Computed values

PBEsol+DMFT run on CuIr3 [P4/mmm] finished: largest long-lived d-shell local moment in the paramagnetic state = 0.009 μB, largest instantaneous d-shell magnetic moment = 0.404 μB, mass enhancement m*/m = 1.001
HSEsol run on InAl3BiAs3 [Pm] finished: calculated E_g = 0.7 eV
r²SCAN+SOC run on Al5RhRu4 [P4/m] finished: E_form = -0.8 eV/atom
DFT-PBEsol run on As2CaGa2O7 [R32] finished: relative permittivity ε_r (electronic contribution, averaged over directions) = 3.424, long-wavelength refractive index n_∞ averaged over polarisation directions = 1.850, refractive index difference n_e − n_o = -0.122, lowest q = 0 optical phonon frequency ν_opt (minus sign if imaginary) = -27.10 cm^-1